With r2SCAN, we obtain for intermetallic Au5Al (space group Cmmm) a volume of 17.0 Å³ per atom.

With r2SCAN+rVV10, we obtain for TlAgNpSe3 (thallium silver neptunium selenide) (space group Cmcm) an electrons per atom (filled shells, Tl 6s) of 1.9, a band centre from the valence band top (filled shells, Tl 6s) of -4.35 eV, an electrons per atom (filled shells, Tl 6p) of 0.9, an electrons per atom (filled shells, Ag 4d) of 9.7, a band centre from the valence band top (filled shells, Ag 4d) of -3.90 eV and an electrons per atom (filled shells, Np 6d) of 2.3.